Simulation summary

- pristine Ru(0001), surface Ru atom (bonded to 9 Ru, and to S of the adsorbate; 0.1 Å above the adsorbate-free surface's top heavy atom) beside intact adsorbed SO2, coverage 0.99 per nm²: r2SCAN ΔSCF on r2SCAN+rVV10 geometries core-level Ru 3d5/2 binding energy (from the Fermi level, calibrated to one measured line) 279.58 eV, core-level Ru 3d5/2 binding-energy shift (relative to the substrate's own line) -0.41 eV, initial-state part of the Ru 3d5/2 shift (relative to the substrate's own line) -0.43 eV, final-state (screening) part of the Ru 3d5/2 shift (relative to the substrate's own line) 0.02 eV